Simulation summary

According to PBE0-D4//rev-vdW-DF2, solid Ta(C2H6NO)(NMe2)4 (C2H6NO has SMILES CN(C)[O-]) (molecular crystal, space group Pca21, 8 formula units per primitive cell) (remark: the same calculation in rev-vdW-DF2 missed its lab check on differences between like compounds) has a static sublimation energy without vibrational contributions of 83.5 kJ mol⁻¹, an enthalpy of sublimation at 298 K, estimated as the static sublimation energy minus 2RT of 78.6 kJ mol⁻¹ and a D4 dispersion contribution to the static sublimation energy of 91.7 kJ mol⁻¹.